First-principles data

* Na3LaO3 (space group Pm-3m): r²SCAN with the gap of HSE06, with independent particles max. principal optical refractive index extrapolated to zero photon energy 1.77, oscillator energy in the single-oscillator model of refractive index dispersion 7.3 eV
* thortveitite-type Cd2As2O7 (space group C2/m): r²SCAN with the gap of HSE06, with independent particles max. principal optical refractive index extrapolated to zero photon energy 1.80, oscillator energy in the single-oscillator model of refractive index dispersion 10.0 eV
* W2GaNaO8 (space group P2/c): r²SCAN with the gap of HSE06, with independent particles max. principal optical refractive index extrapolated to zero photon energy 2.10, oscillator energy in the single-oscillator model of refractive index dispersion 8.4 eV
* HgTeO4 (space group P2/c): r²SCAN with the gap of HSE06, with independent particles max. principal optical refractive index extrapolated to zero photon energy 2.06, oscillator energy in the single-oscillator model of refractive index dispersion 8.3 eV
* CdK2GeTe4 (space group I-42m): r²SCAN+rVV10 with the gap of HSE06, with independent particles max. principal optical refractive index extrapolated to zero photon energy 2.88, oscillator energy in the single-oscillator model of refractive index dispersion 4.0 eV
* Ag2ZnSiS4 (space group Pc), gap: HSE06: r²SCAN with the gap of HSE06, with independent particles max. principal optical refractive index extrapolated to zero photon energy 2.39, oscillator energy in the single-oscillator model of refractive index dispersion 6.6 eV
* CdSr3O4 (space group Cmmm): r²SCAN with the gap of HSE06, with independent particles max. principal optical refractive index extrapolated to zero photon energy 1.94, oscillator energy in the single-oscillator model of refractive index dispersion 8.5 eV
* Ti4SnO10 (space group P-1): r²SCAN with the gap of HSE06, with independent particles max. principal optical refractive index extrapolated to zero photon energy 2.43, oscillator energy in the single-oscillator model of refractive index dispersion 7.0 eV
* Lu2O3 (space group Ia-3), gap: G0W0: r²SCAN with the gap of G0W0@r²SCAN, with independent particles max. principal optical refractive index extrapolated to zero photon energy 1.90, oscillator energy in the single-oscillator model of refractive index dispersion 11.5 eV
* Sc3YO6 (space group P21/m): r²SCAN with the gap of HSE06, with independent particles max. principal optical refractive index extrapolated to zero photon energy 2.07, oscillator energy in the single-oscillator model of refractive index dispersion 9.6 eV
* W4Nb3La7O30 (space group P-1): r²SCAN with the gap of HSE06, with independent particles max. principal optical refractive index extrapolated to zero photon energy 2.24, oscillator energy in the single-oscillator model of refractive index dispersion 8.4 eV
* BaTe3O7 (space group P21/c): r²SCAN with the gap of HSE06, with independent particles max. principal optical refractive index extrapolated to zero photon energy 2.10, oscillator energy in the single-oscillator model of refractive index dispersion 7.8 eV
* γ-TeO2 (space group P212121): r²SCAN with the gap of HSE06, with independent particles max. principal optical refractive index extrapolated to zero photon energy 2.11, oscillator energy in the single-oscillator model of refractive index dispersion 7.5 eV
* NbTaLi2O6 (space group R3): r²SCAN with the gap of HSE06, with independent particles max. principal optical refractive index extrapolated to zero photon energy 2.14, oscillator energy in the single-oscillator model of refractive index dispersion 8.4 eV
* WLa2SrO7 (space group P21/c): r²SCAN with the gap of HSE06, with independent particles max. principal optical refractive index extrapolated to zero photon energy 2.10, oscillator energy in the single-oscillator model of refractive index dispersion 8.6 eV
* HP-Bi2O3 (space group P31c): r²SCAN with the gap of HSE06, with independent particles max. principal optical refractive index extrapolated to zero photon energy 2.45, oscillator energy in the single-oscillator model of refractive index dispersion 6.2 eV